Relaxed structures from a DFT study of interstitial H at the (10-12) twin boundary in WC-type TaN

They can include metastable forms and reference structures, such as a clean host or a free molecule. Learned potentials proposed many of the starting structures, and made any amorphous part.

A slab (HN88Ta88, net moment 3.4 μB), relaxed in r2SCAN with the first 24 atoms held:
177
Lattice="5.873 5.8473 0 -5.873 5.8473 0 0 0 40.48" pbc="T T F"
N -4.404 5.223 18.305
N -1.467 5.223 18.305
N 1.469 5.222 18.305
N 4.405 5.223 18.305
Ta -1.467 1.519 19.036
Ta 1.469 1.519 19.036
Ta -1.468 7.366 19.036
Ta 1.469 7.366 19.036
N 0.001 0.54 20.251
Ta -4.404 4.637 20.262
Ta -1.467 4.637 20.262
Ta 1.469 4.637 20.262
Ta 4.405 4.637 20.262
N -2.936 6.387 20.251
N 0.001 6.387 20.251
N 2.937 6.387 20.251
N -2.936 4.034 21.664
N 0.001 4.033 21.664
N 2.937 4.034 21.664
N 0.001 9.881 21.664
Ta 0.001 1.935 21.844
Ta -2.936 7.782 21.844
Ta 0.001 7.782 21.844
Ta 2.937 7.782 21.844
Ta -4.405 6.19 6.499
Ta -1.468 6.19 6.498
Ta 1.469 6.19 6.499
Ta 4.405 6.19 6.498
N 0.001 1.785 7.31
N -2.936 7.632 7.31
N 0.001 7.632 7.31
N 2.937 7.632 7.31
Ta -2.937 3.96 7.607
Ta 0 3.96 7.607
Ta 2.937 3.959 7.607
Ta 0 9.807 7.607
N -4.404 5.428 8.485
N -1.468 5.428 8.485
N 1.469 5.428 8.485
N 4.405 5.428 8.485
Ta -1.468 1.766 8.913
Ta 1.469 1.766 8.913
Ta -1.468 7.613 8.914
Ta 1.469 7.613 8.914
N -2.936 3.223 9.748
N 0 3.223 9.748
N 2.937 3.223 9.748
N 0 9.07 9.748
Ta -2.936 5.389 10.151
Ta 0 5.389 10.151
Ta 2.937 5.389 10.151
Ta 0 11.236 10.151
N -4.405 6.839 11.007
N -1.468 6.839 11.007
N 1.469 6.839 11.008
N 4.405 6.839 11.007
Ta -1.468 3.183 11.417
Ta 1.469 3.183 11.417
Ta -1.468 9.03 11.417
Ta 1.469 9.03 11.417
N -2.936 4.628 12.252
N 0 4.628 12.252
N 2.937 4.628 12.252
N 0 10.476 12.252
Ta 0 0.968 12.67
Ta -2.936 6.815 12.67
Ta 0.001 6.815 12.67
Ta 2.937 6.815 12.67
N -1.468 2.416 13.511
N 1.469 2.416 13.511
N -1.468 8.264 13.511
N 1.469 8.264 13.511
Ta -4.404 4.599 13.925
Ta -1.468 4.599 13.925
Ta 1.469 4.599 13.925
Ta 4.405 4.599 13.925
N 0.001 0.202 14.76
N -2.936 6.049 14.76
N 0.001 6.05 14.76
N 2.937 6.05 14.76
Ta 0.001 2.391 15.188
Ta -2.936 8.238 15.188
Ta 0.001 8.238 15.188
Ta 2.937 8.238 15.188
N -1.468 3.83 16.015
N 1.469 3.83 16.015
N -1.468 9.678 16.015
N 1.469 9.678 16.015
Ta -4.404 6.025 16.425
Ta -1.467 6.025 16.425
Ta 1.469 6.025 16.425
Ta 4.405 6.025 16.425
N 0.001 1.615 17.299
N -2.936 7.463 17.299
N 0.001 7.463 17.3
N 2.937 7.463 17.3
Ta -2.936 3.787 17.719
Ta 0.001 3.787 17.719
Ta 2.937 3.787 17.719
Ta 0.001 9.635 17.719
N -4.404 6.42 22.874
N -1.467 6.42 22.874
N 1.469 6.42 22.874
N 4.406 6.42 22.874
Ta -1.468 4.22 23.2
Ta 1.469 4.22 23.2
Ta -1.468 10.067 23.2
Ta 1.469 10.067 23.2
N 0.001 2.78 24.055
N -2.936 8.627 24.055
N 0.001 8.627 24.055
N 2.937 8.627 24.055
Ta 0.001 0.613 24.435
Ta -2.936 6.461 24.436
Ta 0.001 6.461 24.436
Ta 2.937 6.461 24.435
N -4.404 5.006 25.289
N -1.468 5.006 25.289
N 1.469 5.006 25.289
N 4.405 5.006 25.289
Ta -1.468 2.826 25.711
Ta 1.469 2.826 25.711
Ta -1.468 8.673 25.711
Ta 1.469 8.674 25.711
N 0.001 1.375 26.541
N -2.936 7.222 26.542
N 0.001 7.222 26.541
N 2.937 7.222 26.541
Ta -2.936 5.041 26.962
Ta 0.001 5.041 26.962
Ta 2.937 5.042 26.961
Ta 0.001 10.889 26.962
N -1.468 3.595 27.803
N 1.469 3.595 27.803
N -1.468 9.443 27.803
N 1.469 9.443 27.803
Ta -4.404 7.258 28.216
Ta -1.467 7.258 28.216
Ta 1.469 7.259 28.216
Ta 4.405 7.259 28.216
N -2.936 5.813 29.032
N 0 5.812 29.031
N 2.937 5.812 29.031
N 0.001 11.659 29.031
Ta -2.936 3.616 29.487
Ta 0.001 3.615 29.486
Ta 2.937 3.615 29.487
Ta 0 9.462 29.486
N -1.468 2.183 30.336
N 1.468 2.179 30.329
N -1.467 8.027 30.329
N 1.47 8.03 30.336
Ta -4.405 5.855 30.705
Ta -1.467 5.855 30.705
Ta 1.47 5.856 30.699
Ta 4.404 5.856 30.699
N -2.936 4.412 31.476
N 0.01 4.409 31.489
N 2.937 4.407 31.5
N -0.009 10.256 31.49
Ta 0 2.16 32.071
Ta -2.936 8.013 32.055
Ta 0.001 8.007 32.07
Ta 2.937 8.019 32.087
N -4.399 6.608 32.702
N -1.473 6.608 32.701
N 1.459 6.601 32.703
N 4.413 6.601 32.703
Ta -4.398 4.518 33.219
Ta -1.475 4.517 33.219
Ta 1.435 4.533 33.185
Ta 4.438 4.533 33.186
N 2.936 3.488 34.011
N -2.937 3.58 34.015
N 0.019 3.652 34.059
N -0.019 9.502 34.063
H 2.936 3.002 34.9
